HfLa4Ni2O12Ti (P-1, #2)
functional: r2SCAN+U, with HSE06's ε∞
highest vibration at Γ, with the longitudinal shift: 784 cm⁻¹

AlCrV2O8 (P-1)
functional: r2SCAN+U, with HSE06's ε∞
highest vibration at Γ, with the longitudinal shift: 1022 cm⁻¹
static birefringence: 3.70

Gd2Ge2O7 (Fd-3m, #227)
functional: r2SCAN, with HSE06's ε∞
highest vibration at Γ, with the longitudinal shift: 725 cm⁻¹

O6SrW2 (C2/m, #12)
functional: r2SCAN+U, with HSE06's ε∞
highest vibration at Γ, with the longitudinal shift: 772 cm⁻¹
static birefringence: 1.32

Gd8W7Mo5O48 (P1)
functional: r2SCAN, with HSE06's ε∞
highest vibration at Γ, with the longitudinal shift: 1005 cm⁻¹
width of negative permittivity between 770 and 1250 cm⁻¹: 124 cm⁻¹

Cu5O2(AsO4)2 (P-1)
functional: r2SCAN+U, with HSE06's ε∞
highest vibration at Γ, with the longitudinal shift: 896 cm⁻¹
static birefringence: 0.64

O3TiV (R3c, #161)
functional: r2SCAN+U, with HSE06's ε∞
highest vibration at Γ, with the longitudinal shift: 677 cm⁻¹
largest principal refractive index: 3.12

Gd2O3 (C2/m)
functional: r2SCAN, with HSE06's ε∞
highest vibration at Γ, with the longitudinal shift: 622 cm⁻¹

Mn2O7Sr3 (I4/mmm, #139)
functional: r2SCAN, with PBEsol+U's ε∞
highest vibration at Γ, with the longitudinal shift: 691 cm⁻¹
static birefringence: 1.97

CaFe3Na4O16P4 (P-1, #2)
functional: r2SCAN+U, with HSE06's ε∞
highest vibration at Γ, with the longitudinal shift: 1157 cm⁻¹
polar coupling factor 1/ε∞ − 1/ε0: 0.275

Fe4O9W (P-1, #2)
functional: r2SCAN+U, with HSE06's ε∞
highest vibration at Γ, with the longitudinal shift: 886 cm⁻¹
largest principal refractive index: 2.49

Ge5Mn4O20Ti3 (P-1, #2)
functional: r2SCAN+U, with HSE06's ε∞
highest vibration at Γ, with the longitudinal shift: 905 cm⁻¹
static birefringence: 1.83

MnS4Sb2 (R-3m, #166)
functional: r2SCAN+rVV10, with PBEsol+U's ε∞
highest vibration at Γ, with the longitudinal shift: 300 cm⁻¹
largest principal refractive index: 3.90

Gd2CuTiO6 (P21/c)
functional: r2SCAN+U, with HSE06's ε∞
highest vibration at Γ, with the longitudinal shift: 714 cm⁻¹
largest principal refractive index: 2.23

Mn2O6Ti (P42/mnm, #136)
functional: r2SCAN+U, with HSE06's ε∞
highest vibration at Γ, with the longitudinal shift: 816 cm⁻¹
static birefringence: 0.12

inverse trirutile Cr2MoO6
functional: r2SCAN+U, with HSE06's ε∞
highest vibration at Γ, with the longitudinal shift: 811 cm⁻¹

O24VZr11 (P1, #1)
functional: r2SCAN+U, with HSE06's ε∞
highest vibration at Γ, with the longitudinal shift: 825 cm⁻¹
static birefringence: 0.59

FeAsO4 (Cmmm)
functional: r2SCAN+U, with HSE06's ε∞
highest vibration at Γ, with the longitudinal shift: 860 cm⁻¹

Cu3Na6O12SnTi2 (C2/m, #12)
functional: r2SCAN, with HSE06's ε∞
highest vibration at Γ, with the longitudinal shift: 676 cm⁻¹
static birefringence: 2.55

LaO3 (Cmcm, #63)
functional: r2SCAN+rVV10, with PBEsol's ε∞
highest vibration at Γ, with the longitudinal shift: 1228 cm⁻¹
total width of the hyperbolic ranges: 359 cm⁻¹